First-principles data

Formula; Space group; System; Method; Remark; Surface energy per unit area [J/m²]
CoPt2Ni2; R3m, rhombohedral; (11-20) face, slab thickness = 6.6 Å; PBEsol; -; 2.3
KAgSe; P4/nmm, tetragonal; (100) face, slab thickness = 17.8 Å; BLYP; doubtful: it includes the strain energy of another functional's geometry; 0.2
RbSrSb; P4/nmm; (100) surface, 11.2 Å film; PBEsol; -; 0.4
HfTa3C2As2; P3m1; (11-20) surface, 8.3 Å film; PBEsol; -; 2.6
2H-CuAlO2; -; (10-10) face, slab thickness = 7.4 Å; PBEsol+U; doubtful: it includes the strain energy of another functional's geometry; 1.3
Pb2CdS2Se; P1, triclinic; (010) face, slab thickness = 8.4 Å; r2SCAN; -; 0.3
Cd5S2Te3; Imm2; (100) surface, 8.8 Å film; r2SCAN; -; 0.3
Fe4PdNi5; Pmmm, orthorhombic; (110) face, slab thickness = 8.2 Å; r2SCAN; doubtful: it includes the strain energy of another functional's geometry; 2.1
Hf2FeCu; P4/mmm, tetragonal; (110) face, slab thickness = 8.8 Å; PBEsol; -; 1.9
Sc4CNO2; I4/mmm, tetragonal; (100) face, slab thickness = 11.2 Å; vdW-DF-C09; doubtful: it includes the strain energy of another functional's geometry; 1.5
Sc2Rh4Pt2B; I4/mmm; (101) surface, 4.6 Å film; HSE06; doubtful: it includes the strain energy of another functional's geometry; 2.1
Mn3Fe; P63/mmc; (0001) surface, 11.7 Å film; PBEsol; -; 3.1
InCdBr3; Pnma, orthorhombic; (010) face, slab thickness = 8.1 Å; N12; doubtful: it includes the strain energy of another functional's geometry; 0.0
Pb3Sn2Se5; R-3m, rhombohedral; (11-20) face, slab thickness = 6.4 Å; LDA; doubtful: it includes the strain energy of another functional's geometry; 0.6
Ni3P; Cmcm, orthorhombic; (001) face, slab thickness = 9.9 Å; LDA; doubtful: it includes the strain energy of another functional's geometry; 2.4
VNiSi; Pnma, orthorhombic; (010) face, slab thickness = 3.5 Å; MACE-MPA-0 (machine-learned potential); -; 2.3
Ba2SrSn2Sb4; C2/m, monoclinic; (010) face, slab thickness = 10.7 Å; r²SCAN+rVV10; -; 0.6
Zr5MnSb2; I4/mcm, tetragonal; (100) face, slab thickness = 11.0 Å; HSE06; doubtful: it includes the strain energy of another functional's geometry; 1.5
Ti4AuIn3; P4/mmm, tetragonal; (110) face, slab thickness = 8.3 Å; PBEsol; -; 1.5
V5Cr3; P4/mmm, tetragonal; (110) face, slab thickness = 8.2 Å; SevenNet-l3i5 (machine-learned potential); -; 2.7
Ta2WCo9; P-3m1, trigonal; (0001) face, slab thickness = 6.2 Å; r2SCAN; doubtful: it includes the strain energy of another functional's geometry; 2.6
MgMnAu2; Fm-3m, cubic; (110) face, slab thickness = 9.0 Å; HSE06; doubtful: it includes the strain energy of another functional's geometry; 1.0
K2NiF4-type Ca2SiO4; I4/mmm; (001) surface, 11.6 Å film; PBEsol; -; 0.8
Ta2NbSiC4; P3m1, trigonal; (11-20) face, slab thickness = 4.9 Å; PBEsol; -; 2.1